First-principles data

The reaction Si-H* + Hf(MeCp)2Me(OMe) → Si-Hf(MeCp)2Me* + MeOH (Hf(MeCp)2Me(OMe) = methoxo(methyl)bis(methylcyclopentadienyl)hafnium) on H-terminated Si(110) (one H per top-layer Si atom) (1.25 nm² slab cell, gas phase at 10 Pa) was studied in transition-state theory on HSE06-D3(BJ)//r²SCAN+rVV10 (remark: r2SCAN+rVV10 missed its lab check on sticking probabilities; a lower path may exist; the saddle may be that of another motion; with estimated vibrations), where its log10 of the rate constant from the adsorbed state in s⁻¹ at 250 °C equals -8.1.
The reaction [C6H5O]* + Hf(NMe2)4 → NMe2* + [C6H5O]Hf(NMe2)3 (Hf(NMe2)4 = tetrakis(dimethylamido)hafnium) at a full inhibitor layer of phenol (bound by phenol → C6H5O* + H*; 1.7 per nm²) on a-Si₃N₄ with 4.3 NH₂/nm² and 4.3 NH/nm² (1.16 nm² slab cell, gas phase at 10 Pa) was studied in transition-state theory on ωB97M-V//r²SCAN+rVV10 (remark: not checked against measurements; from a constrained structure, not a true saddle; its edge-sharing tetrahedra may be unusually reactive; one patch of a glass that a learned potential made; the slab has a lower form; with estimated vibrations), where its log10 of the rate constant from the adsorbed state in s⁻¹ at 250 °C equals -6.5.
The reaction O-H* + TiBr4 → O-TiBr3* + HBr at a full inhibitor layer of (dimethylamino)trimethylsilane (bound by SiMe3(NMe2) + H* → SiC3H9* + C2H7N; 2.8 per nm²) on amorphous SiO2 with 4.1 OH per nm² (1.45 nm² cell, gas at 10 Pa) was studied in transition-state theory on ωB97M-V//r²SCAN+rVV10 (remark: not checked against measurements; one patch of a glass that a learned potential made; the slab has a lower form; with estimated vibrations), where its log10 of the rate constant from the adsorbed state in s⁻¹ at 400 °C equals -2.1.
The reaction [C4H9S]* + HfCp2Me2 → Me* + [C4H9S]Hf(C5H5)2Me (HfCp2Me2 = bis(cyclopentadienyl)dimethylhafnium) at a full inhibitor layer of butanethiol (bound by BuSH → C4H9S* + ½ H2; 6.1 per nm²), less one molecule per cell, on W (110), bare (1.48 nm² slab cell, gas phase at 10 Pa) was studied in transition-state theory on optB88-vdW//r²SCAN+rVV10 (remark: not checked against measurements; from a constrained structure, not a true saddle; the reference layer relaxed to a lower form; with estimated vibrations), where its log10 of the rate constant from the adsorbed state in s⁻¹ at 250 °C equals -37.4.
The reaction Ru(tmm)(CO)3 → Ru(tmm)(CO)2* + CO (Ru(tmm)(CO)3 = tricarbonyl(trimethylenemethane)ruthenium) at a full inhibitor layer of butanethiol (bound by BuSH + OH* → C4H9S* + H2O; 5.8 per nm²), less one molecule per cell, on La₂O₃(0001) (hexagonal, hydroxylated, 10.0 OH/nm²) (1.20 nm² slab cell, gas phase at 10 Pa) was studied in transition-state theory on optB88-vdW//r²SCAN+rVV10 (remark: not checked against measurements; from a constrained structure, not a true saddle; the slab has a lower form; the surface has many forms, and lower ones may exist; with estimated vibrations), where its log10 of the rate constant from the adsorbed state in s⁻¹ at 250 °C equals -24.9.
The reaction O-[C3H9Si]* + ZnEt2 → O-ZnEt* + [C3H9Si]Et (ZnEt2 = diethylzinc) at a full inhibitor layer of (dimethylamino)trimethylsilane (bound by SiMe3(NMe2) + H* → SiC3H9* + C2H7N; 2.5 per nm²), less one molecule per cell, on OH-terminated amorphous HfO₂ (6.7 OH nm⁻²) (1.19 nm² slab cell, gas phase at 10 Pa) was studied in transition-state theory on rev-vdW-DF2//r²SCAN+rVV10 (remark: not checked against measurements; one patch of a glass that a learned potential made; with estimated vibrations), where its log10 of the rate constant from the adsorbed state in s⁻¹ at 250 °C equals -7.8.
The reaction HfCl4 → HfCl3* + Cl* at a full inhibitor layer of CF3C2H4SH (bound by CF3C2H4SH → C3H4SF3* + ½ H2; 5.7 per nm²), less one molecule per cell, on Ru (0001), bare (1.57 nm² slab cell, gas phase at 10 Pa) was studied in transition-state theory on optB88-vdW//r²SCAN+rVV10 (remark: not checked against measurements; from a constrained structure, not a true saddle; the inhibitors move aside, over an unknown barrier; the reference layer relaxed to a lower form; the top may be a constrained point on the way into the layer; with estimated vibrations), where its log10 of the rate constant from the adsorbed state in s⁻¹ at 250 °C equals 1.9.
Within transition-state theory on optB88-vdW//r²SCAN+rVV10, the reaction AlH3(NMe3) → AlH3* + NMe3* (AlH3(NMe3) = trihydrido(trimethylamine)aluminium) at a full inhibitor layer of aniline (bound by aniline → C6H6N* + ½ H2; 4.5 per nm²) on clean (100)-oriented TiN surface (1.78 nm² slab cell, gas phase at 10 Pa) (remark: not checked against measurements; a higher saddle may lie on the way; from a constrained structure, not a true saddle; its electronic state is in doubt; the inhibitors move aside, over an unknown barrier; with estimated vibrations) is found to have a log10 of the rate constant from the adsorbed state in s⁻¹ at 250 °C of -12.9.
The reaction O-H* + WF6 → O-WF5* + HF at a full inhibitor layer of (dimethylamino)trimethylsilane (bound by SiMe3(NMe2) + H* → SiC3H9* + C2H7N; 2.7 per nm²) on OH-terminated amorphous Al₂O₃ (7.2 OH nm⁻²) (1.11 nm² slab cell, gas phase at 10 Pa) was studied in transition-state theory on HSE06-D3(BJ)//r²SCAN+rVV10 (remark: not checked against measurements; one patch of a glass that a learned potential made; the slab has a lower form; with estimated vibrations), where its log10 of the rate constant from the adsorbed state in s⁻¹ at 400 °C equals -0.8.
The reaction O-H* + Ru(EtCp)2 → O-Ru(EtCp)* + EtCpH (Ru(EtCp)2 = bis(ethylcyclopentadienyl)ruthenium) at a full inhibitor layer of ethanol (bound by EtOH + OH* → C2H5O* + H2O; 3.4 per nm²), less one molecule per cell, on amorphous MoO₃ with 4.1 OH/nm² (model of the native oxide on Mo) (1.46 nm² slab cell, gas phase at 10 Pa) was studied in transition-state theory on HSE06-D3(BJ)//r²SCAN+rVV10 (remark: not checked against measurements; from a constrained structure, not a true saddle; one patch of a glass that a learned potential made; the adsorbed precursor is ionized, so this holds only at about one per cell; with estimated vibrations), where its log10 of the rate constant from the adsorbed state in s⁻¹ at 250 °C equals -7.5.
Within transition-state theory on rev-vdW-DF2//r²SCAN+rVV10, the reaction Ru(tmm)(CO)3 → Ru(tmm)(CO)2* + CO* (Ru(tmm)(CO)3 = tricarbonyl(trimethylenemethane)ruthenium) at a full inhibitor layer of pyridine (bound by pyridine → C5H4N* + ½ H2; 4.7 per nm²) on bare Cu(111) (1.48 nm² cell, gas at 10 Pa) (remark: not checked against measurements; a higher saddle may lie on the way; a surface atom is drawn up, over an unknown barrier; an unconfirmed saddle; with estimated vibrations) is found to have a log10 of the rate constant from the adsorbed state in s⁻¹ at 250 °C of -13.2, a common logarithm of the rate coefficient for the reverse process (per second) at 250 °C of 6.6 and a log10(r_fwd / s⁻¹) per site at 250 °C, reverse reaction neglected of -23.5.
The reaction Ge-H* + HfCl4 → Ge-HfCl3* + HCl on Ge(100) (2×1) reconstructed surface with every dimer atom capped by one H (1.28 nm² slab cell, gas phase at 10 Pa) was studied in transition-state theory on ωB97M-V//r²SCAN+rVV10 (remark: r2SCAN+rVV10 missed its lab check on sticking probabilities; with estimated vibrations), where its log10 of the rate constant from the adsorbed state in s⁻¹ at 250 °C equals -3.1.